Computed values

amorphous MoO3 with 4.1 × 10¹⁴ OH/cm² (model of Mo native oxide), reaction [C4H9O3P]H* + Hf(NMe2)4 → [C4H9O3P]Hf(NMe2)3* + HNMe2 (Hf(NMe2)4 = tetrakis(dimethylamido)hafnium) at a full inhibitor layer of butylphosphonic acid (bound by BuPO3H2 + OH* → PC4H10O3* + H2O; 3.4 per nm²), A = 1.46 nm² per cell; rev-vdW-DF2//r2SCAN+rVV10 (remark: not checked against measurements; a chelated product may be lower; its electronic state is in doubt; may be too low, as electrons probably enter the slab's coarsely sampled conduction band; one patch of a glass that a learned potential made); overall reaction energy, separated reactants to separated products: -1.79 eV
bare Ir(111), reaction Ru(EtCp)2 → Ru(EtCp)* + EtCp* (Ru(EtCp)2 = bis(ethylcyclopentadienyl)ruthenium) at a full inhibitor layer of aniline (bound by aniline → aniline*; 1.3 per nm²), 1.59 nm² cell, gas at 10 Pa; transition-state theory on optB88-vdW//r2SCAN+rVV10 (remark: not checked against measurements; from a constrained structure, not a true saddle; the product can fall back, so it assumes a further step that takes 1 s; the top may be a constrained point on the way into the layer; with estimated vibrations); log10(net TOF / s⁻¹) at 150 °C, without competing reactions: 3.9; log10(net TOF / s⁻¹) at 250 °C, without competing reactions: 3.0; log10(net TOF / s⁻¹) at 350 °C, without competing reactions: 0.3
clean TiN(100), (1,3-cyclohexadiene)(p-cymene)ruthenium adsorbed on a full inhibitor layer of butanethiol (bound by BuSH → C4H9S* + ½ H2; 5.6 per nm²), less one molecule per cell,, A = 1.78 nm² per cell; r2SCAN+rVV10 (remark: not checked against measurements; the reference layer relaxed to a lower form); adsorption energy for molecular (undissociated) adsorption, negative if favourable: -0.68 eV
methylated amorphous SiO2 (a model of SiOCH), with 2.8 Si-CH3 and 1.4 OH per nm², reaction [C7H18NO2Si]* + Ru(tmm)(CO)3 → [C7H18NO2Si]Ru(tmm)(CO)2* + CO (Ru(tmm)(CO)3 = tricarbonyl(trimethylenemethane)ruthenium) at a full inhibitor layer of (3-aminopropyl)triethoxysilane (bound by APTES + H* → SiC7H18NO2* + C2H6O; 0.7 per nm²), 1.45 nm² cell, gas at 10 Pa; transition-state theory on rev-vdW-DF2//r2SCAN+rVV10 (remark: not checked against measurements; an unconfirmed saddle; one patch of a glass that a learned potential made; the slab may have a lower form; with estimated vibrations); log10(net TOF / s⁻¹) at 150 °C, without competing reactions: -15.8; log10(net TOF / s⁻¹) at 250 °C, without competing reactions: -12.9; log10(net TOF / s⁻¹) at 350 °C, without competing reactions: -10.9
Si0.5Ge0.5(100), with OH on each dimer's Si and H on its Ge, on alternate sides of the row, reaction Ge-H* + MoOCl4 → Ge-Cl* + MoHOCl3, 1.22 nm² cell; optB88-vdW//r2SCAN+rVV10 (remark: r2SCAN+rVV10 missed its lab check on barriers; one random arrangement of the alloy); transition-state energy relative to the separated reactants: -0.79 eV
bare WC(0001), ending in W, HfCl4 adsorbed on a full inhibitor layer of (dimethylamino)trimethylsilane (bound by SiMe3(NMe2) → SiC4H12N* + CH3*; 1.1 per nm²), 0.88 nm² cell; r2SCAN+rVV10 (remark: not checked against measurements); adsorption energy for molecular (undissociated) adsorption, negative if favourable: -1.86 eV
bare CoSi2(111), ending in a Si-Co-Si trilayer, reaction Mo(CO)6 → Mo(CO)5* + CO*, 1.10 nm² cell; rev-vdW-DF2//r2SCAN+rVV10 (remark: r2SCAN+rVV10 missed its lab check on barriers; a higher saddle may lie on the way; other bonds change too); transition-state energy relative to the separated reactants: -0.29 eV
amorphous WO3 with 4.1 OH per nm² (a model of tungsten's native oxide), carrying the product of O-H* + Ru(dmbd)(CO)3 → O-Ru(CO)3(dmbd·H)*, reaction Ru(CO)3(dmbd·H)* + H2 → RuH(CO)3* + dmbd·H2, 1.46 nm² cell, gas at 10 Pa; transition-state theory on rev-vdW-DF2//r2SCAN+rVV10 (remark: not checked against measurements; a higher saddle may lie on the way; one patch of a glass that a learned potential made); log10(net TOF / s⁻¹) at 150 °C, without competing reactions: -9.2; log10(net TOF / s⁻¹) at 250 °C, without competing reactions: -6.7; log10(net TOF / s⁻¹) at 350 °C, without competing reactions: -5.0; log10(net TOF / s⁻¹) at 450 °C, without competing reactions: -3.7
native cobalt oxide, modelled as wurtzite CoO(0001) with 5.7 bridging OH/nm², reaction SiMe2(NMe2)2 → SiMe2(NMe2)* + NMe2* (SiMe2(NMe2)2 = bis(dimethylamino)dimethylsilane), 1.40 nm² slab cell, gas phase at 10 Pa; transition-state theory on r2SCAN+rVV10 (remark: this method missed its lab check on sticking probabilities; includes a rearrangement of the surface); activation energy for reaction out of the adsorbed state from the Arrhenius equation at 250 °C: 0.83 eV; log10(A / s⁻¹) for the reaction from the adsorbed state at 250 °C: 14.8; log k (base 10, k in s⁻¹) for the surface reaction from the adsorbed state at 250 °C: 6.9; log10 of the gross forward rate per site in s⁻¹ at 250 °C, not corrected for the reverse reaction: -1.1
amorphous Al2O3 with 7.2 OH per nm², reaction O-[C3H9Si]* + InMe3 → O-InMe2* + [C3H9Si]Me (InMe3 = trimethylindium) at a full inhibitor layer of (dimethylamino)trimethylsilane (bound by SiMe3(NMe2) + H* → SiC3H9* + C2H7N; 2.7 per nm²), less one molecule per cell,, 1.11 nm² cell, gas at 10 Pa; transition-state theory on HSE06-D3(BJ)//r2SCAN+rVV10 (remark: not checked against measurements; its electronic state is in doubt; one patch of a glass that a learned potential made; the slab has a lower form; with estimated vibrations); log10(net TOF / s⁻¹) at 150 °C, without competing reactions: -31.6; log10(net TOF / s⁻¹) at 250 °C, without competing reactions: -25.8; log10(net TOF / s⁻¹) at 350 °C, without competing reactions: -22.1
clean NiAl(110), reaction BuSH → SBu* + H* (by S-H scission; BuSH = butanethiol), A = 0.92 nm² per cell; RPBE//r2SCAN+rVV10 (remark: not checked against measurements); reaction energy from the separated reactants to the adsorbed products, with the surface annealed: -0.61 eV
clean W(110), reaction [C6H6N]* + TaCl5 → Cl* + [C6H6N]TaCl4* at a full inhibitor layer of aniline (bound by aniline → C6H6N* + ½ H2; 2.7 per nm²), 1.48 nm² slab cell, gas phase at 10 Pa; transition-state theory on optB88-vdW//r2SCAN+rVV10 (remark: not checked against measurements; an unconfirmed saddle; the product can fall back, so it assumes a further step that takes 1 s; with estimated vibrations); log10(net TOF / s⁻¹) at 250 °C, without competing reactions: -3.7; log10(net TOF / s⁻¹) at 400 °C, without competing reactions: -6.0; log10(net TOF / s⁻¹) at 550 °C, without competing reactions: -7.5
bare cubic-phase TaN(100) with a distortion, MoCl5 adsorbed on a full inhibitor layer of butylphosphonic acid (bound by BuPO3H2 → PC4H10O3* + ½ H2; 5.2 per nm²), 1.54 nm² slab cell, gas phase at 10 Pa; transition-state theory on r2SCAN+rVV10 (remark: not checked against measurements; each molecule is taken to wait as the bound ion; its electronic state is in doubt; the adsorbed precursor is ionized, so this holds only at about one per cell; the ideal slab's distortion is peculiar to this cell; with estimated vibrations); log10 θ_mol,eq (fractional, non-reactive) at 400 °C: 0.0
hydroxylated hexagonal La2O3(0001), with 10.0 OH per nm², reaction Hf(NMe2)4 → Hf(NMe2)3* + NMe2* (Hf(NMe2)4 = tetrakis(dimethylamido)hafnium), 1.20 nm² cell; HSE06-D3(BJ)//r2SCAN+rVV10 (remark: r2SCAN+rVV10 missed its lab check on barriers; a lower path may exist; the slab has a lower form; the surface has many forms, and lower ones may exist); transition-state energy relative to the separated reactants: -1.03 eV
bare Cu(111), bis(ethylcyclopentadienyl)ruthenium adsorbed on a full inhibitor layer of butanoic acid (bound by nPrCOOH → C4H7O2* + ½ H2; 6.1 per nm²), 1.48 nm² cell, gas at 10 Pa; transition-state theory on optB88-vdW//r2SCAN+rVV10 (remark: not checked against measurements; with estimated vibrations); log10 θ_mol,eq (fractional, non-reactive) at 250 °C: -8.8
bare Co(0001), HfCl4 adsorbed on a full inhibitor layer of butylphosphonic acid (bound by BuPO3H2 → PC4H10O3* + ½ H2; 5.4 per nm²), 1.47 nm² cell; rev-vdW-DF2//r2SCAN+rVV10 (remark: not checked against measurements); adsorption energy for molecular (undissociated) adsorption, negative if favourable: -0.29 eV
a-HfO2 (6.7 OH/nm²), reaction [C5H7O2]* + HfCpCl3 → Cl* + [C5H7O2]Hf(C5H5)Cl2* (HfCpCl3 = trichloro(cyclopentadienyl)hafnium) at a full inhibitor layer of acetylacetone (enol) (bound by Hacac + OH* → C5H7O2* + H2O; 3.3 per nm²), A = 1.19 nm² per cell; rev-vdW-DF2//r2SCAN+rVV10 (remark: not checked against measurements; from a constrained structure, not a true saddle; one patch of a glass that a learned potential made; the true top may be higher); transition-state energy relative to the separated reactants: 1.01 eV
clean Ru(0001), tris(acetylacetonato)rhodium adsorbed on a full inhibitor layer of (dimethylamino)trimethylsilane (bound by SiMe3(NMe2) → SiC5H14N* + ½ H2; 1.9 per nm²), less one molecule per cell,, 1.57 nm² slab cell, gas phase at 10 Pa; transition-state theory on rev-vdW-DF2//r2SCAN+rVV10 (remark: not checked against measurements; with estimated vibrations); log10 θ_mol,eq (fractional, non-reactive) at 250 °C: -3.2
Si(100)(2×1) saturated with one NH2/H pair per dimer (all NH2 on one side of the row), reaction Si-H* + Ru(tmm)(CO)3 → Si-Ru(CO)3(tmm·H)* (Ru(tmm)(CO)3 = tricarbonyl(trimethylenemethane)ruthenium) at a full inhibitor layer of butanethiol (bound by BuSH + NH2* → C4H9S* + NH3; 3.4 per nm²), 1.18 nm² slab cell, gas phase at 10 Pa; transition-state theory on HSE06-D3(BJ)//r2SCAN+rVV10 (remark: not checked against measurements; an unconfirmed saddle; the product can fall back, so it assumes a further step that takes 1 s; with estimated vibrations); log10(net TOF / s⁻¹) at 150 °C, without competing reactions: -18.8; log10(net TOF / s⁻¹) at 250 °C, without competing reactions: -16.3; log10(net TOF / s⁻¹) at 350 °C, without competing reactions: -15.9
pristine NiSi(010) in the Pnma setting, where b is the smallest lattice parameter, reaction RuCp2 → C10H9Ru* + H* (by C-H scission; RuCp2 = bis(cyclopentadienyl)ruthenium), 1.13 nm² slab cell, gas phase at 10 Pa; transition-state theory on r2SCAN+rVV10 (remark: this method missed its lab check on sticking probabilities; a higher saddle may lie on the way; assumes that the H is carried off; crowded by its periodic images; the adsorbed molecule has a nearly broken bond; the slab has a lower form; with estimated vibrations); log10(net TOF / s⁻¹) at 150 °C, without competing reactions: -4.2; log10(net TOF / s⁻¹) at 250 °C, without competing reactions: -1.0; log10(net TOF / s⁻¹) at 350 °C, without competing reactions: 1.1; log10(net TOF / s⁻¹) at 450 °C, without competing reactions: 2.6
bare C54-phase TiSi2(001), reaction Ru(C6H6)(chd) → C12H13Ru* + H* (by C-H scission; Ru(C6H6)(chd) = (benzene)(1,3-cyclohexadiene)ruthenium), A = 1.57 nm² per cell; optB88-vdW//r2SCAN+rVV10 (remark: r2SCAN+rVV10 missed its lab check on barriers; a higher saddle may lie on the way; the adsorbed molecule has a nearly broken bond; the slab has a lower form); reaction barrier from the adsorbed state: 0.61 eV
β-Si3N4(0001) with 6.0 Si-H and 6.0 NH per nm², reaction Si-H* + MoCl5 → Si-Cl* + MoHCl4, 1.50 nm² cell; r2SCAN+rVV10; partial charge of the reacting Si atom at the transition state from Bader analysis: 3.06 e; partial charge of the reacting H atom at the transition state from Bader analysis: -0.27 e; partial charge of the reacting Mo atom at the transition state from Bader analysis: 1.95 e; partial charge of the reacting Cl atom at the transition state from Bader analysis: -0.63 e
amorphous Ta2O5 with 4.7 OH per nm², carrying the product of O-H* + MoCp2H2 → O-MoH(C5H5)2* + H2, reaction MoH(C5H5)2* + H2 → MoH2(C5H5)2* + H* (with that H on an atom that held the fragment, and then MoC10H12 leaves to the gas), 1.27 nm² cell; r2SCAN+rVV10 (remark: one patch of a glass that a learned potential made; the precursor's own reaction is doubtful; the slab has a lower form); final-state (FS) bond length of the new H–O bond: 0.99 Å; final-state (FS) bond length of the new Mo–H bond: 1.70 Å
O-precovered Mo(110) (θ = 0.5 ML, threefold hollows, 2×1 structure), reaction MoCl5 → MoCl4* + Cl*, 1.12 nm² slab cell, gas phase at 10 Pa; transition-state theory on r2SCAN+rVV10 (remark: this method missed its lab check on sticking probabilities; a higher saddle may lie on the way; an upper limit; includes a rearrangement of the surface; no saddle was found; the adsorbed molecule has a nearly broken bond); log10(net TOF / s⁻¹) at 150 °C, without competing reactions: 4.2; log10(net TOF / s⁻¹) at 250 °C, without competing reactions: 4.1; log10(net TOF / s⁻¹) at 350 °C, without competing reactions: 4.1; log10(net TOF / s⁻¹) at 450 °C, without competing reactions: 4.1
Ru(0001) (bare) versus a-Si3N4 with 4.3 F nm⁻² and 4.3 NH nm⁻², initial uptake of bis(cyclopentadienyl)ruthenium with no inhibitor, 10 Pa precursor partial pressure; transition-state theory on r2SCAN+rVV10 (no better than guessing on published processes) (remark: this method missed its lab check on sticking probabilities; first steps on ideal surfaces, not a film's selectivity; one patch of a glass that a learned potential made; the slab has a lower form; this approach missed its lab check on selectivity; uptake on Ru(0001) may be too high; uptake on fluorinated Si3N4 may be too high); uptake rate ratio, Ru(0001) versus fluorinated Si3N4 (log10), at 250 °C: 23.2; uptake rate ratio, Ru(0001) versus fluorinated Si3N4 (log10), at 350 °C: 19.3
clean Pt(111), reaction C6H17N2Si* + H2O → SiMe2(NMe2)2 + OH* at a full inhibitor layer of bis(dimethylamino)dimethylsilane (bound by SiMe2(NMe2)2 → SiC6H17N2* + ½ H2; 1.2 per nm²), A = 1.67 nm² per cell; RPBE//r2SCAN+rVV10 (remark: r2SCAN+rVV10 missed its lab check on layers' densities and losses); reaction barrier from the adsorbed state: 2.02 eV; transition-state energy relative to the separated reactants: 1.89 eV; reaction energy from the separated reactants to the adsorbed products: 0.81 eV; overall reaction energy, separated reactants to separated products: -0.73 eV; energy required to desorb the gaseous product: -1.54 eV